When bis(ethylcyclopentadienyl)ruthenium adsorbed on a full inhibitor layer of hexafluoroacetylacetone (enol) (bound by Hhfac → C5HO2F6* + ½ H2; 2.8 per nm²) on clean TiN(100) (lateral cell area: 1.78 nm²) is calculated with transition-state theory on r2SCAN+rVV10 (remark: not checked against measurements; its electronic state is in doubt; with estimated vibrations), the log10 of the rate constant of molecular desorption in s⁻¹ (150 °C) is 11.9.
We ran r²SCAN on Si at the Σ9 symmetric tilt GB in bcc Mo with boundary plane (221) and tilt axis [1-10] (areal solute density 1.12 atoms/nm²) (remark: this method missed its lab check) and found that its segregation energy from its most stable site in bulk Mo (negative if bound) (most stable site) is -1.44 eV.
We ran HSE06 (relaxed in HSE06) on interstitial H in amorphous In-Ga oxide (In:Ga = 1:5) (180-atom sample no. 4, Fermi level at the conduction band minimum, against ½H2) (remark: a learned potential made the glass; the activation energy is too high, to judge by measurements) and found that its lowest formation energy plus long-range migration barrier (charge +1) is 0.91 eV.
We ran transition-state theory on HSE06-D3(BJ)//r2SCAN+rVV10 on (cyclopentadienyl)tris(dimethylamido)hafnium adsorbed on a full inhibitor layer of ethanol (bound by EtOH + OH* → C2H5O* + H2O; 5.9 per nm²) on non-crystalline HfO₂ with 6.7 surface OH groups per square nanometer (lateral cell area: 1.19 nm²) (remark: not checked against measurements; one patch of a glass that a learned potential made; with estimated vibrations) and found that its Arrhenius activation energy of molecular desorption (250 °C) is 0.74 eV, its log10 of the rate constant of molecular desorption in s⁻¹ (150 °C) is 10.3 and its log10 of the rate constant of molecular desorption in s⁻¹ (250 °C) is 12.0.
We ran ωB97M-V//ωB97X-D3(BJ) on gaseous TeCl(OEt) (name: chloro(ethoxo)tellurium) and found that its change in the cation's energy on relaxing from the neutral's geometry is -0.26 eV and its change in the anion's energy on relaxing from the neutral's geometry is -1.40 eV.
We ran LDA on P21/c ZrO₂ with 6.25% of the cations replaced by Sc, charge-balanced by O vacancies at 1.56% site concentration (film constrained in plane to the (001) net of the polar phase, biaxially strained by +1%, own lowest-energy orientation, alloy modeled by one Zr₃₀Sc₂O₆₃ SQS) (remark: not checked against measurements) and found that its mean static permittivity (at fixed strain) is 19.7, its static permittivity normal to the film (at fixed strain, with its long axis along the film's normal and its twofold axis in the film's plane) is 16.4, its mean optical permittivity is 5.26, its lowest principal static permittivity (at fixed strain) is 16.2, its middle principal static permittivity (at fixed strain) is 21.0 and its highest principal static permittivity (at fixed strain) is 21.8.
When the reaction in which HOCl oxidises the Ge–Ge bond of the germanium model fragment GeH₂(GeH₃)-GeH₃ in an aqueous medium (one-step oxidation, [etchant] = 1 M, 3 extra explicit H2O) is calculated with B3LYP-D4/C-PCM (remark: this method missed its lab check; B3LYP-D4 and ωB97M-V disagree, so the saddle may be misplaced; ωB97M-V's barriers for Ge and SiGe are far above those from measured etch rates), the Gibbs energy rise at 25 °C (between the two points that set ωB97M-V's barrier) is 106.1 kJ/mol.
When a Nb antisite on the Al site (Nb_Al) in niobium trialuminide in I4/mmm (Wyckoff site of multiplicity 2 (4/mmm) in the D022-ordered structure) is calculated with PBEsol + dilute-defect thermodynamics (remark: not checked against measurements), the effective (Arrhenius) formation energy at 300 °C (stoichiometric crystal) is 1.74 eV, the effective (Arrhenius) formation energy at 300 °C (0.2 at.% excess Al) is 4.06 eV and the effective (Arrhenius) formation energy at 300 °C (0.2 at.% excess Nb) is 0.00 eV.